DFT results

a-In-Ga-O (cation ratio In:Ga = 1:5), In atom (neighbours O at 2.08, 2.10, 2.11, 2.23, 2.24 and 2.33 Å; nearest metal Ga at 2.96 Å; 3.99 Å from the defect) at an O vacancy holding one H (charge 0; as H on metal; the missing O was bonded to 3 Ga; nearest metals Ga at 1.6 Å, Ga at 1.9 Å, Ga at 2.3 Å, Ga at 3.4 Å and Ga at 3.6 Å); HSE06 on r²SCAN geometries (remark: a learned potential made the glass; this form is never the stable one in HSE06); s-orbital spin population in the atom's PAW sphere 0.001 electrons; p contribution to the atom's net spin in its projector augmented-wave (PAW) sphere 0.000 electrons; d-projected spin population within the atomic PAW sphere 0.000 electrons
a-In-Zn-O (cation ratio In:Zn = 1:3), O atom (neighbours Zn at 1.94 Å (which has 4 O), Zn at 2.05 Å (4 O), Zn at 2.07 Å (4 O), In at 2.30 Å (5 O); 2.68 Å from the defect) at an O vacancy (charge +1; the missing O was bonded to 2 In and 2 Zn; nearest metals Zn at 1.8 Å, Zn at 2.3 Å, In at 2.4 Å, In at 2.6 Å and Zn at 2.8 Å); LAK on r²SCAN geometries (remark: a learned potential made the glass; it may ionize in a larger cell; this form is never the stable one in HSE06); s-orbital spin population in the atom's PAW sphere 0.008 electrons; p contribution to the atom's net spin in its projector augmented-wave (PAW) sphere 0.034 electrons
amorphous In-Ga oxide (In:Ga = 1:2), Ga atom (neighbours O at 1.81, 1.94, 1.94 and 2.07 Å; nearest metal Ga at 2.91 Å; 2.08 Å from the defect) at an O vacancy (charge +1; the missing O was bonded to 3 Ga; nearest metals Ga at 2.0 Å, Ga at 2.1 Å, Ga at 2.4 Å, Ga at 2.8 Å and Ga at 3.3 Å); HSE06 on r²SCAN geometries (remark: a learned potential made the glass; this form is never the stable one in HSE06); s-orbital spin population in the atom's PAW sphere 0.029 electrons; p contribution to the atom's net spin in its projector augmented-wave (PAW) sphere 0.028 electrons; d-projected spin population within the atomic PAW sphere 0.005 electrons
amorphous Ga-Zn oxide (Ga:Zn = 1:2), Ga atom (neighbours O at 1.80, 1.84 and 1.87 Å; nearest metal Zn at 2.89 Å; 1.73 Å from the defect) with the most spin in its sphere at an O vacancy (charge +1; the missing O was bonded to 2 Ga and 1 Zn; nearest metals Ga at 1.7 Å, Zn at 1.9 Å, Zn at 2.5 Å, Ga at 3.2 Å and Zn at 3.6 Å); LAK on r²SCAN geometries (remark: a learned potential made the glass; this form is never the stable one in HSE06); s-orbital spin population in the atom's PAW sphere 0.074 electrons; p contribution to the atom's net spin in its projector augmented-wave (PAW) sphere 0.093 electrons; d-projected spin population within the atomic PAW sphere 0.008 electrons
non-crystalline In–Ga–Zn oxide with [In]:[Ga]:[Zn] = 3:1:1, H atom (neighbours Zn at 1.70 Å (which has 4 O), Zn at 2.04 Å (4 O); nearest O at 2.28 and 2.31 Å) with the most spin in its sphere at interstitial H (charge 0; as H on metal; nearest metals Zn at 1.7 Å, Zn at 2.0 Å, In at 2.9 Å, In at 3.0 Å and In at 3.2 Å); r²SCAN (remark: a learned potential made the glass; the structure isn't a minimum in HSE06; this form is never the stable one in HSE06); s-orbital spin population in the atom's PAW sphere 0.240 electrons
InGaZnO4 (amorphous, low density, 5.24 g/cm³), Zn atom (neighbours O at 1.97, 1.98, 2.04 and 2.11 Å; H at 1.69 Å; nearest metal Zn at 2.93 Å; 1.69 Å from the defect) at interstitial H (charge 0; as H on metal; nearest metals Zn at 1.7 Å, In at 2.2 Å, Zn at 2.5 Å, Ga at 2.8 Å and In at 3.1 Å); LAK on r²SCAN geometries (remark: a learned potential made the glass; the structure isn't a minimum in HSE06; this form is never the stable one in HSE06); s-orbital spin population in the atom's PAW sphere -0.014 electrons; p contribution to the atom's net spin in its projector augmented-wave (PAW) sphere -0.007 electrons; d-projected spin population within the atomic PAW sphere 0.104 electrons
non-crystalline In–Ga–Zn oxide with [In]:[Ga]:[Zn] = 1:2:1, O atom (neighbours Ga at 1.80 Å (which has 3 O), Zn at 1.93 Å (4 O), In at 2.18 Å (6 O); 4.39 Å from the defect) at an O vacancy holding one H (charge 0; as H on metal; the missing O was bonded to 1 In and 2 Ga; nearest metals Ga at 1.9 Å, In at 2.1 Å, Ga at 2.6 Å, Zn at 2.7 Å and In at 3.3 Å); HSE06 on r²SCAN geometries (remark: a learned potential made the glass; this form is never the stable one in HSE06); s-orbital spin population in the atom's PAW sphere 0.003 electrons; p contribution to the atom's net spin in its projector augmented-wave (PAW) sphere 0.034 electrons
Ga2O3 in the amorphous phase, Ga atom (neighbours O at 1.88, 1.90 and 1.92 Å; H at 1.71 Å; nearest metal Ga at 3.10 Å; 1.71 Å from the defect) at an O vacancy holding one H (charge 0; as H on metal; the missing O was bonded to 3 Ga; nearest metals Ga at 1.8 Å, Ga at 1.8 Å, Ga at 1.9 Å, Ga at 3.1 Å and Ga at 3.7 Å); HSE06 on r²SCAN geometries (remark: a learned potential made the glass; this form is never the stable one in HSE06); s-orbital spin population in the atom's PAW sphere 0.013 electrons; p contribution to the atom's net spin in its projector augmented-wave (PAW) sphere 0.023 electrons; d-projected spin population within the atomic PAW sphere 0.010 electrons
non-crystalline In–Ga–Zn oxide with [In]:[Ga]:[Zn] = 5:1:3, In atom (neighbours O at 2.07, 2.09, 2.12, 2.17 and 2.35 Å; nearest metal Zn at 2.95 Å; 4.14 Å from the defect) at an O vacancy (charge +1; the missing O was bonded to 4 In; nearest metals In at 1.9 Å, In at 2.1 Å, In at 2.1 Å, In at 2.5 Å and Zn at 3.2 Å); HSE06 on r²SCAN geometries (remark: a learned potential made the glass; the structure isn't a minimum in HSE06; it may ionize in a larger cell; this form is never the stable one in HSE06); s-orbital spin population in the atom's PAW sphere 0.003 electrons; p contribution to the atom's net spin in its projector augmented-wave (PAW) sphere 0.002 electrons; d-projected spin population within the atomic PAW sphere 0.001 electrons
a-In-Zn-O (cation ratio In:Zn = 1:5), Zn atom (neighbours O at 1.92, 1.93, 1.99 and 2.00 Å; H at 2.12 Å; nearest metal Zn at 2.69 Å; 2.12 Å from the defect) at interstitial H (charge 0; as H on metal; nearest metals Zn at 1.7 Å, Zn at 1.8 Å, Zn at 2.1 Å, Zn at 3.0 Å and Zn at 3.1 Å); LAK on r²SCAN geometries (remark: a learned potential made the glass; the structure isn't a minimum in HSE06; this form is never the stable one in HSE06); s-orbital spin population in the atom's PAW sphere -0.005 electrons; p contribution to the atom's net spin in its projector augmented-wave (PAW) sphere -0.005 electrons; d-projected spin population within the atomic PAW sphere 0.032 electrons
a-Ga-Zn-O (cation ratio Ga:Zn = 1:5), O atom (neighbours Zn at 1.89 Å (which has 2 O), Zn at 1.97 Å (4 O), Zn at 2.00 Å (4 O), Zn at 2.12 Å (4 O); 3.31 Å from the defect) at an O vacancy (charge +1; the missing O was bonded to 4 Zn; nearest metals Zn at 1.7 Å, Zn at 1.9 Å, Zn at 2.1 Å, Zn at 2.5 Å and Zn at 3.4 Å); r²SCAN (remark: a learned potential made the glass; this form is never the stable one in HSE06); s-orbital spin population in the atom's PAW sphere 0.004 electrons; p contribution to the atom's net spin in its projector augmented-wave (PAW) sphere 0.075 electrons
non-crystalline In–Ga–Zn oxide with [In]:[Ga]:[Zn] = 2:1:3, O atom (neighbours Ga at 1.81 Å (which has 3 O), Ga at 1.83 Å (4 O), In at 2.18 Å (6 O); 3.02 Å from the defect) at an O vacancy (charge +1; the missing O was bonded to 1 Ga and 3 Zn; nearest metals Ga at 1.8 Å, Zn at 1.9 Å, Zn at 2.4 Å, Zn at 2.4 Å and Zn at 3.3 Å); LAK on r²SCAN geometries (remark: a learned potential made the glass; it may ionize in a larger cell; this form is never the stable one in HSE06); s-orbital spin population in the atom's PAW sphere 0.003 electrons; p contribution to the atom's net spin in its projector augmented-wave (PAW) sphere 0.050 electrons